Computed values

NiCp(NO) adsorbed on Ni-terminated δ-Ni2Si(100) (axes b < a < c) precovered with 7.6 H per nm², 1.05 nm² cell | optB88-vdW//rev-vdW-DF2 (remark: the same calculation in rev-vdW-DF2 missed its lab check on clean surfaces; the layer rearranges into a higher form than its reference, and a lower one may exist; an adsorbate's ring lies on the surface, and has nearly left its metal) | coverage-induced change in adsorption energy from the clean surface (positive if weaker): 0.46 eV
Pt(CH3)3Cp adsorbed on Si-terminated PtSi(011) (axes b < a < c) precovered with 17.7 Pt per nm², lateral cell area: 1.58 nm² | r2SCAN+rVV10//rev-vdW-DF2 (remark: the same calculation in rev-vdW-DF2 missed its lab check on clean surfaces; it binds differently on the clean surface) | coverage-induced change in adsorption energy from the clean surface (positive if weaker): -1.12 eV